Simulation summary

Q: What does WC give for Hg substituting for In in ScIn2N3 (Immm) (1 in 10)?
A: The calculated widest gap near the Fermi level is 0.514 eV and the calculated gap between filled and empty levels is 0.000 eV.

Q: What does DFT-HSE06 give for Se substituting for Te in PdTe2O5 (C2/c) (1 in 8)?
A: The calculated widest gap near the Fermi level is 2.754 eV and the calculated gap between filled and empty levels is 2.754 eV.

Q: What does DFT-PBEsol give for a Mn-for-Ag substitution (Mn<sub>Ag</sub>) in trigonal Ag2 K1 Rb1 Te2 (P-3m1) (sublattice concentration 1/8) (remark: doubtful: the moment doesn't fit the electron count, so bands are partly filled on this k-mesh)?
A: The calculated widest gap near the Fermi level is 0.318 eV and the calculated gap between filled and empty levels is 0.000 eV.

Q: What does HISS give for monoclinic InVO4 (C2/m)?
A: The calculated widest gap near the Fermi level is 5.418 eV and the calculated gap between filled and empty levels is 5.418 eV.

Task: estimate the HISS result for rhombohedral magnesium hexafluorotitanate (R-3).
Answer: calculated widest gap near the Fermi level 8.041 eV and calculated gap between filled and empty levels 8.041 eV

Q: What does r²SCAN0 give for a Sr-for-Ca substitution (Sr<sub>Ca</sub>) in tetragonal Ca1 F4 Pd1 (I4/mcm) (sublattice concentration 1/4) (remark: doubtful)?
A: The calculated widest gap near the Fermi level is 4.596 eV.

Task: estimate the r²SCAN0 result for trigonal magnesium orthosilicate (P-3m1).
Answer: calculated widest gap near the Fermi level 7.869 eV and calculated gap between filled and empty levels 7.869 eV
In experiments on Mg2SiO4 (forsterite, Pnma), the optical gap is 7.5 eV (single crystal, onset of absorption, possibly excitonic, band gap may be higher, optical transmission).

Task: estimate the r²SCAN+D3(BJ) result for a neutral As vacancy (V<sub>As</sub>) (site 3 of 5) in monoclinic Al7 As5 P2 (Cm) (42 atoms/cell).
Answer: calculated widest gap near the Fermi level 0.582 eV and calculated gap between filled and empty levels 0.509 eV

Task: estimate the DFT-HSE06 result for Pd substituting for Ni in BaNiO3 (P63mc) (1 in 6).
Answer: calculated widest gap near the Fermi level 3.324 eV and calculated gap between filled and empty levels 3.324 eV

Task: estimate the B3LYP result for a Ti-for-vanadium substitution (Ti<sub>V</sub>) in triclinic Ag2 As1 O6 V1 (P-1) (sublattice concentration 1/4).
Answer: calculated widest gap near the Fermi level 2.240 eV, calculated gap between filled and empty levels 0.619 eV, net spin moment of the cell 1 μB and largest spin moment on one atom 0.318 μB

Task: estimate the DFT-HSE06 result for rhombohedral Ba4 Sr1 Te5 (R-3m).
Answer: calculated widest gap near the Fermi level 2.317 eV and calculated gap between filled and empty levels 2.317 eV

Q: What does HSE06+D3(BJ) give for a Bi-for-Sn substitution (Bi<sub>Sn</sub>) in 2H-tin disulfide (sublattice concentration 1/9) (remark: doubtful: the moment doesn't fit the electron count, so bands are partly filled on this k-mesh)?
A: The calculated widest gap near the Fermi level is 1.113 eV, the calculated gap between filled and empty levels is 0.000 eV, the net spin moment of the cell is 0.750 μB and the largest spin moment on one atom is 0.074 μB.
Experimentally, SnS2 (P-3m1) has a band gap of 2.1 eV (n-type).